Formula; Symmetry; Method; Remark; Result; experiment
YMgAlS₄; Imma; r²SCAN; -; "optical permittivity ε_opt 5.25; phonon contribution to the static permittivity 6.58; optical index n 2.29; birefringence magnitude 0.025; sub-bandgap reflectance 0.154; electronic contribution to the polarizability 21.0 Å³ per formula unit"; -
SrRh2O6; P-31m; PBEsol+U; -; "optical permittivity ε_opt 20.4; phonon contribution to the static permittivity 6.05; optical index n 4.52; birefringence magnitude 2.185; sub-bandgap reflectance 0.406; electronic contribution to the polarizability 25.4 Å³ per formula unit"; -
Ba₃Ca₃As₄P₂; P6̄2m; r2SCAN and r2SCAN+rVV10; -; "optical permittivity ε_opt 7.41; phonon contribution to the static permittivity 5.49; optical index n 2.72; birefringence magnitude 0.503; sub-bandgap reflectance 0.214; electronic contribution to the polarizability 59.0 Å³ per formula unit"; -
K₂MoOCl₅; Pnma; HSE06; -; "optical permittivity ε_opt 2.96; optical index n 1.72; birefringence magnitude 0.043; sub-bandgap reflectance 0.070; electronic contribution to the polarizability 20.7 Å³ per formula unit"; -
β-CsCoO₂; -; r2SCAN+U and HSE06; has imaginary modes; "optical permittivity ε_opt 4.03; phonon contribution to the static permittivity 6.22; optical index n 2.01; birefringence magnitude 0.364; sub-bandgap reflectance 0.112; electronic contribution to the polarizability 9.28 Å³ per formula unit"; -
Zn3MoN4; Pmn21; r²SCAN; -; "optical permittivity ε_opt 7.05; phonon contribution to the static permittivity 6.95; optical index n 2.66; birefringence magnitude 0.111; sub-bandgap reflectance 0.205; electronic contribution to the polarizability 15.4 Å³ per formula unit"; -
cubic Ba₂BiTaO₆; Fm3̄m; HSE06; -; "optical permittivity ε_opt 4.75; optical index n 2.18; birefringence magnitude 0.000; sub-bandgap reflectance 0.138; electronic contribution to the polarizability 21.1 Å³ per formula unit"; -
α-WO₃; P4/ncc; HSE06; -; "optical permittivity ε_opt 5.26; optical index n 2.29; birefringence magnitude 0.386; sub-bandgap reflectance 0.154; electronic contribution to the polarizability 7.58 Å³ per formula unit"; WO3 (P21/c): electronic permittivity = 5 (300 K), refractive index = 2.3, size of the birefringence = 0.42 (single crystal, 298 K, maximum birefringence, modified Chaulnes method)